formula	symmetry	case	functional	remark	result	experimental value
AuAlClBr3	P1	-	rVV10	-	lowest ω_opt(Γ) (< 0 if imaginary) 38.08 cm⁻¹	-
Pb2HfNbO6	Fm-3m	-	GGA-PBEsol	-	cell volume per atom 13.5 A^3/atom	-
La4Cu2O (100) surface	I4/mmm	9.8 Å thick layer	HISS	-	theoretical E_g 0.00 eV	-
SnZrO3	R-3	neutral vacant O site (Va_O), periodic cell with 40 atoms	HSE06	-	theoretical E_LUMO − E_HOMO 1.621 eV	-
CuCd2GaS4	Cm	-	SevenNet-0 (machine-learned potential)	-	cell volume per atom 22.7 A^3/atom	-
K2AgVS4 (010) surface	Fddd	6.4 Å thick layer	GGA-PBEsol	-	electron affinity (EA) 3.44 eV	-
MgAg2Zn (110) surface	Fm-3m	11.3 Å thick layer	r²SCAN+SOC	-	electron work function 4.31 eV	-
MoPt5Cu4	P4/mmm	(101) surface, 8.2 Å film	AM05	-	density of states within about 0.2 eV of the Fermi energy 0.772 states/eV per atom	-
RhCu2Zn5	C2/m	neutral Rh-on-Zn antisite (Rh_Zn) (next to 4 Cu, 2 Rh and 6 Zn), periodic cell with 32 atoms	LDA	-	density of states within about 0.4 eV of the Fermi energy 0.313 states/eV per atom	-
TiN	-	La dopant on a Ti site (La_Ti), on 1 of 27 sublattice sites	OFR2	doubtful: it includes the strain energy of another functional's geometry	ΔE_sub 4.26 eV	-
ScTeI	-	isolated sheet	LDA	-	ionization potential 5.47 eV	-
Hf6Ta2Si2GeC	C2	-	MS-PBEl	-	density of states within about 0.4 eV of the Fermi energy 0.397 states/eV per atom; ΔE_mix vs. Aem2 Hf3TaSiGe and Aem2 Hf3TaSiC 53.45 meV per atom	-
PdAu2Al6 (100) surface	Immm	8.5 Å thick layer	r²SCAN	-	average nearest-neighbour interatomic distance 2.523 Å; geometric slab thickness excluding atomic radii 6.202 Å; smallest interatomic separation 2.502 Å	-
Tl2HgSe2	Pbam	-	rev-vdW-DF2	-	average electron effective mass 0.30 m0	-
Ce2Br5	P21/m	-	HSE06	doubtful	theoretical E_g 0.78 eV	-
Sr2LaNbN4	Pmn2_1	neutral interstitial Sr (Sr_i), 32-atom supercell, elemental reference states	HSE06	doubtful: it includes the strain energy of another functional's geometry	formation energy 3.71 eV	-
LaAu2Zn2	I4/mmm	(100) surface, 4.1 Å film	HSE06	-	electron work function 3.77 eV	-
Al4ZrTiO10	Amm2	neutral vacant Al site (Va_Al) (site 1 of 2), periodic cell with 48 atoms	TASK	-	total spin moment per cell 3 μB; maximum local spin moment 0.733 μB	-
Hf3MnN	Cmcm	-	PET-OMat-S (machine-learned potential)	-	VRH shear modulus G 77.14 GPa; polycrystalline Young's modulus (Hill) 200.4 GPa; Poisson's ratio (Voigt–Reuss–Hill average) 0.299; polycrystalline longitudinal sound velocity 4.584 km s⁻¹; transverse sound velocity v_t of the polycrystalline aggregate 2.455 km s⁻¹; Debye temperature from elastic wave velocities 326.1 K	-
La5PtZn4	P4/mmm	-	PET-OMat-S (machine-learned potential)	-	lowest ω_opt(Γ) (< 0 if imaginary) 25.20 cm⁻¹	-
ZnAl	P4/nmm	-	LDA	-	theoretical E_g 0.00 eV	-
TaIr3Al2	P4/mmm	In dopant on an Al site (In_Al), on 1 of 8 sublattice sites	HSE06	-	density of states within about 0.4 eV of the Fermi energy 0.262 states/eV per atom	-
AsP	R-3m	isolated sheet, 3 ML	HSE06+D3(BJ)	-	density of states within about 0.2 eV of the Fermi energy 0.089 states/eV per atom	-
CdSiP2	I-42d	Gd substituting for Cd, 1 in 8	HSE12	-	theoretical max. energy gap near E_F 1.860 eV; theoretical E_LUMO − E_HOMO 0.000 eV	undoped CdSiP2 (chalcopyrite, I-42d): band gap = 2.2 eV (0 K)